Simulation summary

baddeleyite (zirconium(IV) oxide), palladium dopant on a zirconium site (Pd_Zr), total magnetic moment 1 μB for q = -3 and 0 μB for q = -4 | r²SCAN (remark: it has rearranged away from the named sites; a lower electronic state was found; one vibration describes it poorly; the host also self-traps holes; such values missed their lab check) | luminescence band width at 0 K for capture of a hole by the defect with charge -4 0.39 eV
β-Ga2O3 [C2/m], C on O's site next to interstitial H, on the O site with 3 Ga neighbours at a mean 1.91 Å, net spin 1 μB at charge +2 and 0 μB at charge +1, in a metastable form at charge +1 | DD-r2SCAN (remark: it has rearranged away from the named sites; one charge is never the lowest (negative U); such values missed their lab check) | vertical emission energy for radiative electron capture at charge state +2 0.65 eV | vertical photoionization energy for electron emission from charge state +1 4.42 eV
Ti₂AlN [P6₃/mmc], niobium interstitial (Nbᵢ) | PBEsol on r2SCAN geometries (remark: not checked against measurements; it pushes an atom of Al off its site) | solution energy of Nb relative to bulk Nb 3.45 eV
isolated N adatom on Mo(100) | GGA-PBEsol | nearest-neighbor Mo distance at the lowest-energy site 2.12 Å | Δz from the clean surface's topmost atom, at the most stable binding site 0.58 Å | atoms-in-molecules (AIM) charge at the lowest-energy site -1.35 e | adatom local spin magnetic moment, magnitude, by Hirshfeld analysis at the energetically most favourable site 0.00 μ_B
diamond (carbon), substitutional yttrium dopant (Y_C), total magnetic moment 1 μB for q = +2 and 0 μB for q = +1 | DD-r2SCAN (remark: may be a broken-symmetry spin state; the spin is unsure; the carrier changes its orbital on the way; from an extrapolated curve; such barriers missed their lab check, and real ones can be far lower) | classical hole capture barrier at charge +1 from the configuration coordinate diagram 0.00 eV
β-trisilicon tetranitride [P6₃/m], titanium–carbon complex (Ti_Si–C_Si), charge 0, atom: N with 1 C at 1.47 Å, 1 Si at 1.75 Å and 1 Ti at 1.92 Å, 1.5 Å from the defect | r2SCAN ΔSCF (remark: such values missed their lab check) | N 1s core-level shift relative to the same site in the perfect crystal -0.07 eV | N 1s BE shift referenced to the mean over N sites in the pristine host -0.37 eV | N 1s initial-state CLS vs. the equivalent site in defect-free bulk 0.42 eV | final-state contribution to the N 1s core-level shift relative to the same site in the perfect crystal -0.49 eV
zinc-blende gallium monoarsenide [F-43m], tin–sulfur complex (Sn_Ga–S_As), charge 0, atom: S with 3 Ga at 2.36 to 2.37 Å, part of the defect | r²SCAN | ground-state q_Bader(S) -0.91 e
hydroxylated monoclinic HfO₂(-111) surface bearing 2.3 terminal OH, 2.3 bridging OH and 2.3 H₂O per nm², reaction O-H* + Si2Cl6 → O-Si(SiCl3)Cl2* + HCl (first ligand exchange; SiCl3 = trichlorosilyl), 1.31 nm² surface cell | r2SCAN+rVV10 | ε_HOMO of the starting slab relative to the vacuum level -6.56 eV | E_LUMO of the slab vs. vacuum (before the step) -1.74 eV
the reaction IrF* → Ir* + F* on Al/Ir-terminated IrAl(110) precovered with 15.6 Al per nm², 1.02 nm² cell | harmonic transition-state theory on RPBE//rev-vdW-DF2 (remark: the surface itself rearranges; no saddle, as the path falls straight to the products) | log10 of the reverse rate coefficient in s⁻¹ per surface site at 300 °C, for unit coverages of the reacting species 2.1
underdense amorphous InGaZnO₄ of density 4.75 g/cm³, O atom (neighbours Zn at 2.01 Å (which has 4 O), In at 2.07 Å (6 O), In at 2.16 Å (4 O); 3.63 Å from the defect) at an O vacancy holding one H (charge 0; as H on metal; the missing O was bonded to 3 In; nearest metals In at 2.3 Å, In at 2.3 Å, In at 3.0 Å, Zn at 3.2 Å and Ga at 3.2 Å) | LAK on r2SCAN geometries (remark: a learned potential made the glass; this form is never the stable one in HSE06) | s-orbital spin population in the atom's PAW sphere 0.008 electrons | np↑ − np↓ within the atomic PAW sphere 0.089 electrons
SiH₃CH₃(a) → CH₃(a) + SiH₃(a) on Si-terminated TaSi₂(10-12) with 3.9 adsorbed N(CH₃)₂ per nm², 1.53 nm² surface supercell | optB88-vdW//rev-vdW-DF2 (remark: the same calculation in rev-vdW-DF2 missed its lab check on clean surfaces' barriers; the layer rearranges into a higher form than its reference, and a lower one may exist; only an estimate, as no saddle converged; the clean surface's value is doubtful) | ΔΔE_TS (covered − clean, each vs. gas phase) 1.74 eV
amorphous oxide with a metal composition of In:Ga:Zn = 1:1:2, O atom (of a hydroxyl; neighbours Zn at 2.03 Å (which has 4 O), Zn at 2.11 Å (5 O), In at 2.18 Å (6 O); H at 0.983 Å; 0.98 Å from the defect) at interstitial H (charge +1; as a hydroxyl; nearest metals In at 2.5 Å, Zn at 2.5 Å, Zn at 2.5 Å, Ga at 2.9 Å and In at 3.2 Å), 1 eV line broadening, absolute energy scale set by the measured peak of ZnO | r2SCAN with half a core hole (remark: not checked against measurements; a learned potential made the glass) | absolute height of the 1st of 2 peaks in the oxygen K-edge absorption spectrum 1.00 Mb | oxygen K-edge photoabsorption cross section at peak 2 of 2 1.30 Mb
bare 4H-SiC(11-20) with adsorbed O₂, associative (non-dissociative) adsorption at 0.93 nm⁻² | ωB97M-V//r2SCAN+rVV10 (remark: the same calculation in r2SCAN+rVV10 missed its lab check) | ΔE_ads (negative means binding) -2.67 eV
the reaction RuCl4* + Si* → RuCl3* + SiCl* on Ru(0001) precovered with 11.8 Si per nm², 1.02 nm² cell | harmonic transition-state theory on rev-vdW-DF2 (remark: this method missed its lab check on clean surfaces' barriers; it may split as it lands; the layer has a lower arrangement that the search missed; the barrier may be too high, as the path starts above the reactants' lowest state; the surface itself rearranges; a lower path, on which other bonds change too, may exist; only an estimate, as no saddle converged; may be too fast, as any rise to the separated fragments isn't counted) | log10 of the site-normalized forward rate constant in s⁻¹ at unit coverages, 200 °C -2.9 | log10 of the site-normalized forward rate constant in s⁻¹ at unit coverages, 300 °C 0.0 | log10 of the site-normalized forward rate constant in s⁻¹ at unit coverages, 400 °C 2.1
hydroxylated α-Al₂O₃(0001) with a bridging OH density of 15.3 nm⁻², band of the umbrella of CH3 bonded to Si (3 modes per cell) at the reacting site before the step O-SiMe3* + ZnEt2 → O-ZnEt* + SiMe3Et (earlier: SiMe3(NMe2) binds at O-H and loses NMe2 as HNMe2), 1.4 nm² supercell | rev-vdW-DF2 (remark: such values missed their lab check in r2SCAN+rVV10) | harmonic freq. (intensity-weighted avg.) 1217 cm^-1
AlH₃(N(CH₃)₃) adsorbed at the Al-terminated (100) face of NiAl | rev-vdW-DF2 | shortest adsorbate-surface Al-Al bond length 2.54 Å | d_min(Al–Ni), adsorbate Al to surface Ni 2.92 Å | d_min(H–Al), adsorbate H to surface Al 1.70 Å | intramolecular Al–N bond length of the adsorbed species 2.08 Å | longest C-N bond length in the adsorbate 1.49 Å | longest Al-H bond length in the adsorbate 1.84 Å